Computed values

* Pb2Nb2O7 pyrochlore, ε_biax = -1.6% in the (001) plane: GGA-PBE E_strained − E_unstrained 6.200 meV per atom, mean in-plane stress (negative in compression) -4.159 GPa
* β-Si3N4 (P63/m), -1.2% uniaxial strain along [1-100]: GFN1-xTB (tight binding) harmonic mean of the directional hole effective masses 1.685 m0, E_strained − E_unstrained 1.168 meV per atom, uniaxial stress (tension positive) -2.729 GPa
* YNbO2S2 (P-4m2): GGA-PBE formation energy from the elements -1.61 eV atom⁻¹
* LuFeCrO4 (R3m), uniaxially strained by +2.4% along [0001]: GGA-PBE cell parameter a 3.416 Å, lattice parameter c 25.78 Å, density 6.631 g cm⁻³, mean distance to the closest neighbouring atom 2.027 Å, shortest O nearest-neighbour distance 1.975 Å, largest O–ligand distance in the first coordination shell 2.069 Å
* anatase-type zirconia (I41/amd): GGA-PBEsol bulk modulus K 183 GPa; vs lab value: ZrO2 (ZrO2 type, 7-coordinated, P21/c): bulk modulus = 210 GPa
* ZrSnS4, 2D slab: r2SCAN meta-GGA conduction band minimum below the vacuum level 6.32 eV
* W2S3Se, 2D slab, uniaxially strained by +3% along a shortest lattice vector, transverse dimensions unchanged: r2SCAN meta-GGA (remark: doubtful) ionization potential 5.54 eV
* nickel oxide (Fm-3m): rVV10 (remark: not the ground state) total magnetic moment per atom 0.93 Bohr magnetons per atom
* Fe4Co3Ni (Cmmm): MEAM (force field) cell volume per atom 11.6 Å³ per atom
* Na2Ti2Sb2O (I4/mmm), +2.4% biaxial strain in the (001) plane: GGA-PBE cell parameter a 4.247 Å, lattice parameter c 16.48 Å, density 4.482 g cm⁻³, mean distance to the closest neighbouring atom 2.589 Å, shortest Sb nearest-neighbour distance 2.913 Å, largest Sb–ligand distance in the first coordination shell 3.605 Å; vs lab value: unstrained Na2Ti2Sb2O (anti-K2NiF4 type, I4/mmm): a = 4.144, c = 16.561 Å
* Mg3ZnO4 (Cmmm), ε_biax = -1% in the (001) plane: rigid-ion Morse (force field) (remark: without LO-TO splitting) highest-frequency Γ mode without LO–TO splitting 718 1/cm
* water (P42nm): DFT-LDA (remark: doubtful: it includes the strain energy of another functional's geometry) ΔE relative to I41/amd 4.41 meV per atom
* cobalt monosilicide (P4/mmm): WC total magnetic moment per atom 0.22 Bohr magnetons per atom
* Pb2In (I4/mmm): PBE+D3(BJ) (remark: without LO-TO splitting) highest-frequency Γ mode without LO–TO splitting 83 1/cm
* LaThW2B8 (Amm2): r²SCAN+D3(BJ)-ATM+SOC cell volume per atom 11.4 Å³ per atom
* Al3PAs2 (Cmc21): PET-OMat-S (machine-learned potential) bulk modulus K 71 GPa
* monoclinic sodium yttrium chloride (P21/c): PBE0@PBE calculated minimum vertical band gap 7.636 eV
* TaSF2 (P4/mmm): PET-MAD-S 1.6 (machine-learned potential) formation energy from the elements -2.21 eV atom⁻¹
* CuAgAl (Pmmm): DFT-LDA electronic density of states near the Fermi level (within about 0.2 eV) 0.352 states/eV per atom, mean magnitude of the group velocity on the Fermi surface 9.136 10⁵ m/s
* MnIn2TiO6 (P-6m2), uniaxially strained by -1% along [11-20]: DFT-LDA (remark: doubtful: the average over energy may be far from the value at the Fermi level itself, and can even change the other way) electronic density of states near the Fermi level (within about 0.2 eV) 0.343 states/eV per atom, spin polarization around the Fermi energy -16.50 %
* ruthenium(III) bromide, 2D slab: GGA-PBE total magnetic moment per atom 0.25 Bohr magnetons per atom
* Ba2ZrTiO6 (P4/mmm), ε_biax = +1.5% in the (110) plane: rigid-ion Morse (force field) cell volume per atom 14.0 Å³ per atom
* Ta2MoC3 (C2/m), +0.75% uniaxial strain along [001]: r2SCAN meta-GGA cell parameter a 13.67 Å, b lattice parameter 3.132 Å, lattice parameter c 6.310 Å, density 12.47 g cm⁻³, mean distance to the closest neighbouring atom 2.196 Å, shortest Ta nearest-neighbour distance 2.182 Å
* CdZnSSe (P3m1), uniaxially strained by +1.2% along [0001]: Stillinger-Weber (force field) lowest Γ-point phonon frequency excluding acoustic modes (imaginary reported as negative) 93.32 1/cm